{"compound": "(110)-oriented VNb9O25 surface", "space_group": "I-4", "method": "r2SCAN meta-GGA", "surface energy [J/m2]": 0.9}
{"compound": "Sn2Zn2La3", "space_group": "Immm", "method": "DFT (PBEsol)", "K0 [GPa]": 59}
{"compound": "CdAg2O4", "space_group": "I41/amd", "method": "HSE06 hybrid DFT", "calculated smallest direct gap [eV]": 2.27}
{"compound": "(103)-oriented In3Hg8K3 surface", "space_group": "Immm", "method": "r2SCAN+rVV10", "remark": "perhaps lowered by a distortion", "surface energy [J/m2]": 0.5}
{"compound": "β-Al2Te3", "method": "an optimally tuned hybrid (PBE-based, with a spin-orbit correction)", "calculated optimally tuned hybrid-functional separation between the lowest direct gap and the fundamental gap [eV]": 0.12}
{"compound": "Ag24Sb7PS32", "space_group": "Cm", "method": "r2SCANh", "formation energy per atom [eV atom⁻¹]": -0.2}
{"compound": "RuIn8Cd7Cs8F48", "space_group": "Cm", "method": "PBE0", "remark": "the magnetic order is undecided", "largest site-resolved magnetic moment [μ_B]": 2.77, "Js [T]": 0.03}
{"compound": "(010)-oriented Ga4CoSm surface", "space_group": "Cmcm", "method": "r2SCAN meta-GGA", "remark": "on (010), C next to Sm, H to Ga and Sm", "dissociative adsorption barrier of gas-phase CH4 (r2SCAN) [eV]": 0.987, "r2SCAN activation energy for dissociation of adsorbed CH4 [eV]": 1.21, "r2SCAN transition-state energy for CH4 dissociation [eV]": 0.99, "dissociative chemisorption energy of CH4 with fragments on neighbouring sites at the r²SCAN level [eV]": 0.42}
{"compound": "ZnNa2GeO4", "space_group": "Pc", "method": "py-sc-fermi, on r2SCAN's energies with HSE06's band edges", "remark": "for the dopant alone", "common logarithm of the number of conduction electrons per cubic centimetre at 300 K": 5.2, "EC − EF at 300 K [eV]": 0.81}
{"compound": "InAg6Li12", "space_group": "R-3", "method": "r2SCAN meta-GGA", "K0 [GPa]": 34}
{"compound": "Co4Zn", "space_group": "I4/m", "system": "(310) surface", "method": "r2SCAN meta-GGA", "ΔE_ads of undissociated H2O at the r²SCAN level [eV]": -0.50}
{"compound": "(210)-oriented VHfAs surface", "space_group": "Pnma", "method": "r2SCAN meta-GGA", "work function Φ [eV]": 4.0}
{"compound": "Cd3ZnSe4", "space_group": "I-42m", "method": "r2SCAN+rVV10, without spin-orbit coupling, over all directions", "CBM effective mass [mₑ]": 0.11}
{"compound": "NdOSe", "space_group": "Cmce", "method": "r2SCAN+D4", "remark": "4f moments left out", "total magnetic moment per atom [μB/atom]": 0.0}
{"compound": "(101)-oriented Hf2Ge surface", "space_group": "I4/mcm", "method": "DFT (PBEsol)", "surface energy [J/m2]": 2.2}
{"compound": "YBO3", "space_group": "Cmcm", "method": "PBEsol, at the ground state's structure", "predicted Ce³⁺ 5d level position below the host CBM [eV]": 0.89}